* tetragonal Nd$_2$Li$_3$Te$_{12}$Se$_2$ (P$\bar{4}$m2, #115): vdW-DF3-opt2 (remark: 4f moments left out) net magnetic moment 0.00 μB per atom
* monoclinic Ti$_4$BeZn$_3$Cs$_8$O$_{16}$ (C2, #5): DFT (r2SCAN) net magnetic moment 0.00 μB per atom
* rhombohedral hafnia (HfO$_2$) (R$\bar{3}$, #148): HSE06+D3 net magnetic moment 0.00 μB per atom
* monoclinic Nb$_2$Ta$_2$CaSrO$_{12}$ (P2$_1$, #4): r²SCANh net magnetic moment 0.00 μB per atom
* trigonal intermetallic Pt$_3$Ga$_2$Al$_4$ (P$\bar{3}$m1, #164): DFT (r2SCAN) net magnetic moment 0.00 μB per atom
* cubic intermetallic ScVCrSn (F$\bar{4}$3m, #216): DFT (r2SCAN) net magnetic moment 0.00 μB per atom
* α-AgGaO2 (R-3m): hybrid DFT (HSE06) net magnetic moment 0.00 μB per atom
* tetragonal AlLaSiO (P4/nmm, #129): hybrid DFT (HSE06) net magnetic moment 0.00 μB per atom
* MgSc3CO3 (Pm-3m): DFT (r2SCAN) net magnetic moment 0.00 μB per atom
* monoclinic zinc nickel oxide (Zn$_{10}$Ni$_3$O$_{16}$) (P2/m, #10): r²SCAN+U net magnetic moment 0.00 μB per atom
* hexagonal yttrium tungsten boride (YWB$_4$) (P6/mmm, #191): DFT (r2SCAN) net magnetic moment 0.00 μB per atom
* rhombohedral calcium iridium oxide (Ca$_3$IrO$_6$) (R$\bar{3}$, #148): DFT (r2SCAN) net magnetic moment 0.00 μB per atom